ωB97M-V/C-PCM//B3LYP-D4 predicts that aqueous-phase breaking of the Si–O bond in SiF-O by H<sub>3</sub>PO<sub>4</sub> at a corner of the triangular prism Si<sub>6</sub>O<sub>9</sub>, on the edge linking its two triangles, the remaining corners H-terminated, as a cluster model of SiO<sub>2</sub> (microsolvated by 3 extra waters, 1 mol/L etchant, associative route) (remark: this method missed its lab check) has a Gibbs energy of the reactant complex relative to the separated reactants (25 °C) of 28.2 kJ/mol, a Gibbs energy of the first transition state relative to the separated reactants (Si-O forms, 25 °C) of 47.0 kJ/mol, a Gibbs energy of the first intermediate relative to the separated reactants (adduct, 25 °C) of 37.7 kJ/mol, a Gibbs energy of the second transition state relative to the separated reactants (Si-O forms and H transfer, 25 °C) of 48.4 kJ/mol, a Gibbs energy of the second intermediate relative to the separated reactants (adduct, 25 °C) of 45.4 kJ/mol and a Gibbs energy of the third intermediate relative to the separated reactants (adduct, 25 °C) of 70.2 kJ/mol.
r2SCAN meta-GGA gives an H atom (neighbours Zn at 1.60 Å (which has 3 O), Zn at 1.69 Å (4 O); nearest O at 2.27 and 2.57 Å) at an O vacancy with one H 2.4 Å away (charge 0; as H on metal; the missing O was bonded to 2 In and 2 Zn; the metals nearest to the vacant site are In at 1.8 Å, In at 2.0 Å, In at 2.5 Å, Zn at 2.5 Å and Zn at 2.8 Å) in amorphous oxide with a metal composition of In:Ga:Zn = 5:1:6 (remark: a learned potential made the glass; it may ionize in a larger cell; this form is never the stable one in HSE06) a net s spin on the atom (in its PAW sphere) of 0.018 electrons.
r2SCAN ΔSCF on r2SCAN+rVV10 geometries predicts that a surface O atom (bonded to H and Al, and to In of the adsorbate; donating an H bond to O; level with the adsorbate-free surface's top heavy atom) beside the adsorbed product of the step O-H* + InMe3 → O-InMe2* + CH4 on AlN(10-10) slab with each top Al terminated by a single OH and each top N by a single H (adsorbed at an areal density of 1.08/nm²) (remark: its lab check passed, but had no case like this; the surface is metastable, as it has a lower form; the product may have lower forms) has a core-level O 1s binding energy (from the vacuum level of the adsorbate-free surface, calibrated to one measured line) of 536.98 eV.
r2SCAN+rVV10 gives Me3Ga on the clean (100) face of ZrN (adsorbed as the whole molecule, 0.73 per square nanometre) a deformation energy of the surface of 0.11 eV, a deformation energy of the adsorbate of 0.74 eV, an interaction energy of the deformed adsorbate and surface of -2.82 eV and a nonlocal dispersion term of the adsorption energy of -0.52 eV.
r2SCAN+rVV10//rev-vdW-DF2 gives the reaction Al(C2H5)3* → Al(C2H5)2* + C2H5* on Al/Sc-terminated Al3Sc(111) precovered with 3.4 N(CH3)2 per nm² (1.16 nm² cell) (remark: the same calculation in rev-vdW-DF2 missed its lab check on clean surfaces' barriers; the layer rearranges into a higher form than its reference, and a lower one may exist; it binds differently on the clean surface) an energy of the transition state less that on the clean surface, both relative to the gas of 1.41 eV.
PBE0-D3(BJ)/SMD//B3LYP-D4 gives the cleavage of the Si–N bond of the silicon nitride cluster model Si(NH<sub>2</sub>)<sub>2</sub>(OH)-NHSiH<sub>3</sub> by H<sub>3</sub>PO<sub>4</sub> in aqueous solution (microsolvated by 4 extra waters, 1 mol/L etchant, associative route) (remark: this method missed its lab check) a Gibbs energy of the fourth intermediate relative to the separated reactants (adduct, 25 °C) of -44.6 kJ/mol, a Gibbs energy of the fifth transition state relative to the separated reactants (2 H transfers, 25 °C) of -34.8 kJ/mol, a Gibbs energy of the fifth intermediate relative to the separated reactants (adduct, 25 °C) of -76.6 kJ/mol, a Gibbs energy of the sixth transition state relative to the separated reactants (Si-N breaks, 25 °C) of -49.5 kJ/mol and a Gibbs energy of the product complex relative to the separated reactants (25 °C) of -101.6 kJ/mol.
RPA@PBEsol//r2SCAN+rVV10 predicts that the reaction H(surface) + HBr(g) → Br(surface) + H2(g) on Ge(100)-(2×1) passivated with one H per dimer atom, in which 4.7 H/nm² have been swapped for Br (lateral cell area of 1.28 nm²) (remark: r2SCAN+rVV10 missed its lab check on metals) has a mean reaction energy (from zero up to this coverage) of -0.82 eV.
r2SCAN-D4//ωB97X-D3(BJ) gives the gas-phase protolytic release of EtCpH from (EtCp)Rh(CO)2 by CH<sub>3</sub>SH, leaving Rh(CH<sub>3</sub>S)(CO)<sub>2</sub> (EtCpH: 1-ethylcyclopentadiene) (remark: the same calculation in ωB97M-V missed its lab check on activation energies; the saddle lies below the separated products; part of the path wasn't followed, so the barrier may be higher) an activation enthalpy at 298 K (from separated reactants, singlet path) of 43.0 kJ/mol.
r2SCAN on r2SCAN+rVV10 geometries gives a surface O atom (bonded to 2 Hf, and to Zr of the adsorbate; level with the adsorbate-free surface's top heavy atom) beside the adsorbed product of the step Zr(NMe2)4 → Zr(NMe2)3* + NMe2* on clean (-111) face of HfO<sub>2</sub> in the monoclinic phase (adsorbed at an areal density of 0.76/nm²) (remark: the product may have lower forms) a Bader charge of O (ground state) of -1.26 e and a Bader charge of O (with the core hole, counting its charge) of -0.78 e.
optB88-vdW//rev-vdW-DF2 gives the reaction Ru(C6H6)(chd)* → Ru(cyclo[CCHCHCHCHCH])(chd)* + H* on Al-terminated RuAl(100) precovered with 16.1 H per nm² (1.61 nm² cell, chd: 1,3-cyclohexadiene) (remark: the same calculation in rev-vdW-DF2 missed its lab check on clean surfaces' barriers; the barrier may be too high, as the path starts above the reactants' lowest state; any barrier to entering the layer is left out) an energy of the transition state relative to the gas-phase reactant of -0.45 eV.
PBEsol on r2SCAN+rVV10 geometries predicts that a shorted capacitor of wurtzite Ga0.67Sc0.33N (0001) between Al-ended RuAl(001) electrodes (8 cation planes thick, ordered alloy with zigzag chains of the rarer cation, CsCl-type RuAl strained to fit the film, abrupt single-domain model) (remark: the same calculation in HSE06 missed its lab check) has an electron barrier (interface that the polarization points away from) of 0.98 eV, an electron barrier (interface that the polarization points toward) of 0.79 eV, a hole barrier (interface that the polarization points away from) of 2.06 eV and a hole barrier (interface that the polarization points toward) of 2.25 eV.
r2SCAN+rVV10 predicts that one N2 molecule in non-crystalline Al<sub>3</sub>O<sub>3</sub>N (at one cell's bottleneck, in a ring of 6 Al and 6 O atoms, centred 0.77 Å from the nearest atom of the undisturbed glass, closest contact N to Al 1.92 Å) (remark: not checked against measurements; a learned potential made the glass; bonds of the glass change; for the intact gas, which may also react with the glass; a lower path may be missing) has a barrier to permeation (highest point of the easiest path through the glass, relative to the free gas) of 4.84 eV, a barrier to diffusion (highest point of the easiest path through the glass, relative to the lowest site) of 3.78 eV and a zero-point correction to the barrier to permeation of 0.07 eV.
r2SCAN+rVV10 predicts that a short-circuited RhAl(110)/ZrO<sub>2</sub>(001)/RhAl(110) capacitor with a ferroelectric Pca2_1 film (8 cation planes thick, CsCl-type RhAl strained to fit the film, abrupt single-domain model, polarization counted from cubic fluorite, polarized from bottom to top, with one O moved from the film's outermost layer into the electrode at the bottom interface, one per 80 Å², neutral cell, planes counted from the interface that the polarization points away from) (remark: not checked against measurements; the moved atom left the layer that it was put in) has a density of states at the Fermi level in cation plane 1 of 0.041 per eV per cation, a density of states at the Fermi level in cation plane 2 of 0.0020 per eV per cation, a density of states at the Fermi level in cation plane 3 of 0.00016 per eV per cation, a density of states at the Fermi level in cation plane 4 of 1.5e-05 per eV per cation, a density of states at the Fermi level in cation plane 5 of 2.9e-05 per eV per cation and a density of states at the Fermi level in cation plane 6 of 0.00038 per eV per cation.
r2SCAN+rVV10//rev-vdW-DF2 predicts that the reaction Al(dmap)I* → AlI* + dmap* on Al-terminated NiAl(100) (dmap: 1-dimethylamino-2-propoxide) (remark: this method puts whole depositions too far uphill) has a reaction energy (each species adsorbed separately) of -0.22 eV.
BEEF-vdW on rev-vdW-DF2 geometries gives an ordered monolayer of the carboxylic acid C9H18O2 (R-COOH → RCOO* + ½ H2, R = octyl) on unpassivated tetragonal W<sub>2</sub>N(001) slab with the β-Mo<sub>2</sub>N structure (surface density 3.64 molecules per nm², 2 in each cell) (remark: not checked against measurements; the uncoated surface has a lower, rebuilt form) a reaction energy per molecule (from the uncoated surface and the gas, negative if favourable) of -3.02 eV.
HSE06 hybrid DFT predicts that substitutional carbon on the oxygen site neighboring substitutional carbon on the oxygen site (C<sub>O</sub>–C<sub>O</sub>) in sapphire (aluminum(III) oxide) (lowest-energy configuration for each charge state) (remark: the supercell may bias an open shell's anisotropy; not checked against measurements) has a transition level above the valence band top at a hydrostatic volume change of -1.5% (+2/+1) of 3.558 eV, a transition level above the valence band top at a hydrostatic volume change of +1.5% (+2/+1) of 3.618 eV, a transition level above the valence band top at -2% biaxial strain in the (001) plane (+2/+1) of 3.426 eV, a transition level above the valence band top at -1% strain under uniaxial stress along [100] in the most favourable orientation (+2/+1) of 3.562 eV and a transition level above the valence band top at +1% strain under uniaxial stress along [100] in the most favourable orientation (+2/+1) of 3.599 eV.